{"formula": "a free-standing (111) film of 5 cation layers cut from polar orthorhombic (Pca21) HfO2", "case": "polar axis c, with 1 × (O²⁻ added on the positive face and O²⁻ taken off on the negative face) per 45 Å² cell", "xc": "LDA on r2SCAN+rVV10 geometries", "remark": "not checked against measurements", "bulk energy of the parent phase with respect to monoclinic P21/c bulk [meV per cation]": 48.6, "E_vac(P+ face) − E_vac(P− face) [eV]": 0.78}
{"formula": "a free-standing (100) film of 4 cation layers cut from cubic (Fm-3m) ZrO2", "case": "bare", "xc": "HSE06 on r2SCAN+rVV10 geometries", "remark": "not checked against measurements", "bulk energy of the parent phase with respect to monoclinic P21/c bulk [meV per cation]": 169.9}
{"formula": "vacuum-separated Hf0.5Zr0.5O2 (001) slab containing 2 cation planes and constructed from the non-centrosymmetric orthorhombic structure (space group Pca2_1)", "case": "polar axis c, Hf and Zr in alternate planes, bare, faces named by its polarization as cut", "xc": "HSE06 on r2SCAN+rVV10 geometries", "remark": "not checked against measurements", "bulk energy of the parent phase with respect to monoclinic P21/c bulk [meV per cation]": 67.1}